| compound | case | functional | remark | ΔG(TS7) vs. separated reactants, Si–N bond breaking, T = 25 °C [kJ mol⁻¹] | ΔG of the product complex vs. separated reactants (25 °C) [kJ mol⁻¹] |
|---|---|---|---|---|---|
| aqueous cleavage of the Si-N bond of the silicon oxynitride cluster model Si(OSiH3)2(NH2)-NHSiH3 by HF with H3PO4 | 3 additional explicit water molecules, 1 M preassociated etchant, associative pathway | PBE0-D3(BJ)/SMD//B3LYP-D4 | this method missed its lab check | -14.1 | -74.0 |